DFT results

Formula, Space group, Theory, E_form [eV/atom]
monoclinic AuMgPt₂, P2/m, DFT (r2SCAN), -0.47
orthorhombic B₃Cd₂Ir₄, Imm2, r²SCAN+rVV10, -0.22
Dy3Ni6Si2, Im-3m, DFT (r2SCAN), -0.67
monoclinic Cu₅S₇Sn₂, C2, DFT (r2SCAN), -0.44